Computed values

- monoclinic Al₂InB₂As₅ (Cm): DFT (LDA) enthalpy of mixing ΔH_mix from the Imm2 end members Al₃B₂As₅ and In₃B₂As₅ 5.713 meV per atom
- rhombohedral InAlBi₂ (R3m): DFT-PBEsol V/N 35 Å3/atom
- trigonal RbInSnBr₆ (P312): DFT-r2SCAN mass density 3.757 g/cm³, average nearest-neighbor distance 2.818 Å, lattice parameter a 7.427 Å, unit cell dimension c 7.386 Å, avg. NN distance at the In site (6 neighbors) 2.703 Å
- orthorhombic HfTaCN (Pmma): PET-MAD-S 1.6 (machine-learned potential) V/N 11 Å3/atom
- orthorhombic SnPb₅SiO₈ (Imm2): MACE-MPA-0+D3(BJ) (machine-learned potential) (remark: doubtful: the cell and its end members may not have kept one structure) enthalpy of mixing ΔH_mix from the F4̄3m end members Sn₆SiO₈ and Pb₆SiO₈ -7.849 meV per atom
- Li2TiN2 (P-3m1), -1.2% uniaxial strain along [1-100]: DFT-r2SCAN lattice parameter a 3.039 Å, unit cell dimension c 5.389 Å, mass density 3.434 g/cm³, average nearest-neighbor distance 1.975 Å, smallest first-neighbour distance of titanium 2.086 Å, distance from titanium to the furthest atom in its first coordination sphere 2.105 Å
- PbTi4O9 (C2), on the lattice of PbGe4O9: MACE-MPA-0 (machine-learned potential) (remark: without LO-TO splitting) ω_max(Γ) 836 cm^-1
- trigonal SrPtWO₆ (P312): DFT (LDA) direction-averaged optical dielectric constant 5.277, mean long-wavelength refractive index 2.297, birefringence Δn (n_e − n_o) -0.623
- trigonal Nb₄Ru₃Mo₂ (P3̄m1): DFT-r2SCAN (remark: doubtful: the average over energy may be far from the value at the Fermi level itself, and can even change the other way) D(E) averaged from about 0.2 eV below to about 0.2 eV above E_F 0.890 states/eV per atom
- InGa2AlSb4 (Amm2), -3% biaxial strain in the (100) plane, other dimensions held: DFT-r2SCAN strain energy 22.99 meV per atom, avg. in-plane stress (+ = tension) -4.282 GPa
- monoclinic InAl₃P₂Sb₂ (Cm), under +1.5% shear between [010] and [001]: DFT-HSE06 calculated direct band gap 1.310 eV, strain energy 0.648 meV per atom, τ 0.535 GPa
- orthorhombic BaScAgSe₃ (Cmcm): DD-PBE0 calculated energy gap 1.7 eV
- AlB2-type ScZn₂: PET-MAD-S 1.6 (machine-learned potential) V/N 17 Å3/atom
- TaNiGe (P-62m): DFT (LDA) V/N 14 Å3/atom
- monoclinic Hf₂TiTe₆ (C2/m): DFT-HSE06 D(E) averaged from about 0.2 eV below to about 0.2 eV above E_F 0.176 states/eV per atom
- cubic Lu₂NiZn (Fm3̄m): r²SCAN+rVV10 D(E) averaged from about 0.2 eV below to about 0.2 eV above E_F 0.505 states/eV per atom, avg. Fermi velocity v_F 5.392 10⁵ m/s